[r²SCAN+rVV10] silicon lanthanum titanium oxide glass (La/(Si+La+Ti) = 0.33, Ti/(Si+La+Ti) = 0.17) (remark: a learned potential made the glass): Cahill-Pohl minimum thermal conductivity at 300 K = 0.90 W/(m K), Cahill-Pohl minimum thermal conductivity at high temperature = 1.0 W/(m K), longitudinal speed of sound = 5.03 km/s, transverse speed of sound = 2.69 km/s
[r²SCAN+rVV10] amorphous Ge27Si20Te53 (remark: a learned potential made the glass): harmonic heat capacity (500 K) = 0.262 J/(g K), harmonic heat capacity (600 K) = 0.264 J/(g K)
[r²SCAN+rVV10] amorphous Sn39Al31Ga30 oxide (remark: a learned potential made the glass): mean Born charge (Al) = 2.91 e, mean Born charge (Ga) = 3.00 e, mean Born charge (O) = -1.98 e, mean Born charge (Sn) = 4.00 e
[r²SCAN+rVV10] amorphous Si76Al24 oxynitride with 5% N (remark: a learned potential made the glass; this method failed its lab check; its conductivities tend to be low): Allen-Feldman thermal conductivity at 300 K = 0.948 W/(m K), thermal diffusivity at 300 K = 0.535 mm²/s
[r²SCAN+rVV10] indium tungsten germanium silicon oxide glass (W/(In+W+Ge+Si) = 0.18, Ge/(In+W+Ge+Si) = 0.11, Si/(In+W+Ge+Si) = 0.06) (remark: a learned potential made the glass): density = 6.30 g/cm³
[r²SCAN+rVV10] boron silicon oxide glass (Si/(B+Si) = 0.5) (remark: a learned potential made the glass; the cells have voids): electronic dielectric constant = 2.11, static dielectric constant = 3.53
[HSE] InGaZnO glass (atomic ratio In:Ga:Zn:O = 14.3:14.3:14.3:57.1), Pt at an interstitial site, site average (remark: this method missed its lab check; a learned potential made the glass; only 2 of 6 sites gave a value): vertical level above valence band (charge +1 to 0) = 2.88 eV, vertical level below conduction band (charge +1 to 0) = -0.14 eV, vertical level above valence band (charge -1 to 0) = 1.91 eV, vertical level below conduction band (charge -1 to 0) = 0.69 eV
[r²SCAN+rVV10] tin silicon magnesium oxide glass (Si/(Sn+Si+Mg) = 0.2, Mg/(Sn+Si+Mg) = 0.14) (remark: a learned potential made the glass): density = 5.34 g/cm³